Simulation summary

Q: What does PET-MAD-S 1.6 (machine-learned potential) give for MgHg3S3Se (R3m)?
A: The elastic constant C44 is 13.47 GPa, the Poisson's ratio (Hill average) is 0.374, the longitudinal speed of sound in a polycrystal is 3.362 km/s, the transverse speed of sound in a polycrystal is 1.507 km/s and the elastic Debye temperature is 170.5 K.

Task: estimate the PET-MAD-S 1.6 (machine-learned potential) result for Y$_{2}$AsSb (P6$_{3}$/mmc).
Answer: elastic constant C44 55.40 GPa, Poisson's ratio (Hill average) 0.219, longitudinal speed of sound in a polycrystal 4.694 km/s, transverse speed of sound in a polycrystal 2.814 km/s and elastic Debye temperature 306.8 K

Task: estimate the SevenNet-l3i5 (machine-learned potential) result for Ir$_{3}$Co$_{4}$ (R$\bar{3}$m).
Answer: elastic constant C44 112.5 GPa, Poisson's ratio (Hill average) 0.306, longitudinal speed of sound in a polycrystal 5.455 km/s, transverse speed of sound in a polycrystal 2.884 km/s and elastic Debye temperature 411.0 K

Task: estimate the MACE-MPA-0 (machine-learned potential) result for Y$_{2}$Pt$_{4}$AgAl$_{3}$ (P$\bar{4}$m2).
Answer: elastic constant C44 29.30 GPa and Poisson's ratio (Hill average) 0.396

Q: What does PET-OMat-S (machine-learned potential) give for CsMnInCl$_{6}$ (P312)?
A: The elastic constant C44 is 5.54 GPa, the Poisson's ratio (Hill average) is 0.317, the longitudinal speed of sound in a polycrystal is 2.917 km/s, the transverse speed of sound in a polycrystal is 1.509 km/s and the elastic Debye temperature is 155.6 K.

Task: estimate the MACE-MPA-0 (machine-learned potential) result for Ga$_{2}$SiSe (I$\bar{4}$2d).
Answer: elastic constant C44 28.34 GPa, highest zone-centre vibration of the computed cell 315.6 cm⁻¹, Poisson's ratio (Hill average) 0.312, longitudinal speed of sound in a polycrystal 4.415 km/s, transverse speed of sound in a polycrystal 2.308 km/s and elastic Debye temperature 268.1 K

Task: estimate the MACE-MPA-0 (machine-learned potential) result for Ni$_{5}$Au$_{4}$ (I4/mmm).
Answer: elastic constant C44 74.15 GPa, highest zone-centre vibration of the computed cell 211.2 cm⁻¹, Poisson's ratio (Hill average) 0.348, longitudinal speed of sound in a polycrystal 3.944 km/s, transverse speed of sound in a polycrystal 1.902 km/s and elastic Debye temperature 263.3 K

Task: estimate the SevenNet-l3i5 (machine-learned potential) result for Rb$_{2}$PdH$_{4}$ (P4$_{2}$/mnm).
Answer: elastic constant C44 4.63 GPa, Poisson's ratio (Hill average) 0.332, longitudinal speed of sound in a polycrystal 2.757 km/s, transverse speed of sound in a polycrystal 1.382 km/s and elastic Debye temperature 165.5 K

Q: What does PET-OMat-S (machine-learned potential) give for IrPt$_{2}$Sn$_{4}$ (R$\bar{3}$m)?
A: The elastic constant C44 is 44.44 GPa, the Poisson's ratio (Hill average) is 0.355, the longitudinal speed of sound in a polycrystal is 3.737 km/s, the transverse speed of sound in a polycrystal is 1.774 km/s and the elastic Debye temperature is 213.2 K.

Q: What does PET-OMAD-S (machine-learned potential) give for Hf$_{2}$MoIn (P4/mmm)?
A: The elastic constant C44 is 66.64 GPa, the Poisson's ratio (Hill average) is 0.319, the longitudinal speed of sound in a polycrystal is 3.907 km/s, the transverse speed of sound in a polycrystal is 2.014 km/s and the elastic Debye temperature is 249.2 K.

Q: What does DFT-r2SCAN give for LaAuPH (P3m1)?
A: The elastic constant C44 is 53.61 GPa, the Poisson's ratio (Hill average) is 0.259, the longitudinal speed of sound in a polycrystal is 4.230 km/s, the transverse speed of sound in a polycrystal is 2.412 km/s and the elastic Debye temperature is 305.7 K.

Task: estimate the PET-OMat-S+D3(BJ) (machine-learned potential) result for SnTiHfS6 (No. 146).
Answer: elastic constant C44 14.22 GPa and Poisson's ratio (Hill average) 0.254

Q: What does SevenNet-0 (machine-learned potential) give for LaNiCuAl2 (P4/nmm)?
A: The elastic constant C44 is 26.46 GPa, the Poisson's ratio (Hill average) is 0.380, the longitudinal speed of sound in a polycrystal is 4.518 km/s, the transverse speed of sound in a polycrystal is 1.988 km/s and the elastic Debye temperature is 254.0 K.

Q: What does PET-MAD-S 1.6+D3(BJ) (machine-learned potential) give for Cu$_{2}$TeBr$_{6}$ (R$\bar{3}$)?
A: The elastic constant C44 is 4.97 GPa and the Poisson's ratio (Hill average) is 0.282.

Task: estimate the SevenNet-l3i5 (machine-learned potential) result for Ni$_{7}$Cu$_{2}$ (P$\bar{3}$1m).
Answer: elastic constant C44 57.87 GPa, Poisson's ratio (Hill average) 0.338, longitudinal speed of sound in a polycrystal 5.643 km/s, transverse speed of sound in a polycrystal 2.793 km/s and elastic Debye temperature 419.9 K

Task: estimate the PET-OMat-S (machine-learned potential) result for La$_{3}$FeAl$_{3}$Si$_{2}$ (P$\bar{6}$2m).
Answer: elastic constant C44 76.82 GPa, Poisson's ratio (Hill average) 0.212, longitudinal speed of sound in a polycrystal 5.315 km/s, transverse speed of sound in a polycrystal 3.213 km/s and elastic Debye temperature 380.9 K

Task: estimate the PET-MAD-S 1.6 (machine-learned potential) result for Ti4AlC2S (P-6m2).
Answer: elastic constant C44 135.7 GPa, Poisson's ratio (Hill average) 0.179, longitudinal speed of sound in a polycrystal 8.476 km/s, transverse speed of sound in a polycrystal 5.300 km/s and elastic Debye temperature 735.5 K

Task: estimate the PET-OMAD-S (machine-learned potential) result for HfTa2N (P4/nmm).
Answer: elastic constant C44 78.54 GPa, Poisson's ratio (Hill average) 0.340, longitudinal speed of sound in a polycrystal 4.374 km/s, transverse speed of sound in a polycrystal 2.152 km/s and elastic Debye temperature 293.3 K

Q: What does PET-OMat-S (machine-learned potential) give for GaAl$_{4}$N$_{5}$ (I4/m)?
A: The elastic constant C44 is 254.9 GPa, the Poisson's ratio (Hill average) is 0.222, the longitudinal speed of sound in a polycrystal is 10.32 km/s, the transverse speed of sound in a polycrystal is 6.170 km/s and the elastic Debye temperature is 989.1 K.

Q: What does MACE-MPA-0 (machine-learned potential) give for TiNb3C3 (R3m) (remark: doubtful: the cell is unstable against strain in DFT)?
A: The elastic constant C44 is 9.46 GPa and the Poisson's ratio (Hill average) is 0.389.

Q: What does DFT-r2SCAN give for SrIn$_{2}$Ge$_{2}$O$_{8}$ (P$\bar{3}$)?
A: The elastic constant C44 is 17.56 GPa, the Poisson's ratio (Hill average) is 0.380, the longitudinal speed of sound in a polycrystal is 4.925 km/s, the transverse speed of sound in a polycrystal is 2.164 km/s and the elastic Debye temperature is 283.2 K.

Task: estimate the EAM (force field) result for Zr$_{2}$PdAl$_{3}$ (P6$_{3}$/mmc) (remark: doubtful: it relaxed to a cell whose proportions differ from the given one's by over 8%).
Answer: elastic constant C44 28.02 GPa, Poisson's ratio (Hill average) 0.383, longitudinal speed of sound in a polycrystal 5.418 km/s, transverse speed of sound in a polycrystal 2.357 km/s and elastic Debye temperature 300.8 K

Q: What does PET-OMAD-S (machine-learned potential) give for NaTlCl$_{4}$ (I4$_{1}$/a)?
A: The elastic constant C44 is 1.88 GPa, the highest zone-centre vibration of the computed cell is 278.3 cm⁻¹, the Poisson's ratio (Hill average) is 0.399, the longitudinal speed of sound in a polycrystal is 2.371 km/s, the transverse speed of sound in a polycrystal is 0.972 km/s and the elastic Debye temperature is 110.2 K.

Q: What does DFT-PBEsol give for KRb4AuO2Te (P4/mmm)?
A: The elastic constant C44 is 7.29 GPa, the highest zone-centre vibration of the computed cell is 585.9 cm⁻¹, the energy of mixing from K5AuO2Te and Rb5AuO2Te in the P4/mmm structure is 5.134 meV/atom, the Poisson's ratio (Hill average) is 0.300, the longitudinal speed of sound in a polycrystal is 2.931 km/s and the transverse speed of sound in a polycrystal is 1.567 km/s.

Q: What does EAM (force field) give for Co$_{4}$Cu (P$\bar{6}$m2)?
A: The elastic constant C44 is 58.62 GPa and the Poisson's ratio (Hill average) is 0.330.

Task: estimate the MACE-MPA-0 (machine-learned potential) result for ZrGa$_{2}$Al (I$\bar{4}$m2).
Answer: elastic constant C44 67.04 GPa, Poisson's ratio (Hill average) 0.188, longitudinal speed of sound in a polycrystal 5.665 km/s, transverse speed of sound in a polycrystal 3.512 km/s and elastic Debye temperature 446.7 K

Task: estimate the PET-OMat-S (machine-learned potential) result for Nb$_{8}$Ru (I4/mmm).
Answer: elastic constant C44 24.50 GPa, Poisson's ratio (Hill average) 0.406, longitudinal speed of sound in a polycrystal 5.197 km/s, transverse speed of sound in a polycrystal 2.070 km/s and elastic Debye temperature 267.6 K

Q: What does PET-OMat-S (machine-learned potential) give for CoAlF6 (R-3)?
A: The elastic constant C44 is 52.10 GPa, the Poisson's ratio (Hill average) is 0.087, the longitudinal speed of sound in a polycrystal is 4.997 km/s, the transverse speed of sound in a polycrystal is 3.361 km/s and the elastic Debye temperature is 478.2 K.

Task: estimate the PET-MAD-S 1.6 (machine-learned potential) result for In$_{2}$TeSe (R$\bar{3}$m).
Answer: elastic constant C44 20.41 GPa, Poisson's ratio (Hill average) 0.325, longitudinal speed of sound in a polycrystal 3.268 km/s, transverse speed of sound in a polycrystal 1.665 km/s and elastic Debye temperature 183.5 K

Task: estimate the MACE-MPA-0 (machine-learned potential) result for MgHgGePbP$_{4}$ (I$\bar{4}$).
Answer: elastic constant C44 20.30 GPa, highest zone-centre vibration of the computed cell 324.2 cm⁻¹, energy of mixing from Hg2GePbP4 and Mg2GePbP4 in the I-4 structure -2.080 meV/atom, Poisson's ratio (Hill average) 0.371, longitudinal speed of sound in a polycrystal 3.974 km/s and transverse speed of sound in a polycrystal 1.799 km/s

Q: What does DFT-PBEsol give for Fe$_{7}$Co$_{2}$ (P$\bar{3}$m1)?
A: The elastic constant C44 is 94.99 GPa, the largest spin moment on one atom is 2.591 μB, the Poisson's ratio (Hill average) is 0.284, the longitudinal speed of sound in a polycrystal is 6.456 km/s, the transverse speed of sound in a polycrystal is 3.547 km/s and the elastic Debye temperature is 529.1 K.

Task: estimate the PET-OMat-S (machine-learned potential) result for Fe$_{8}$Pt (I4/mmm).
Answer: elastic constant C44 104.5 GPa, Poisson's ratio (Hill average) 0.293, longitudinal speed of sound in a polycrystal 5.125 km/s, transverse speed of sound in a polycrystal 2.771 km/s and elastic Debye temperature 399.4 K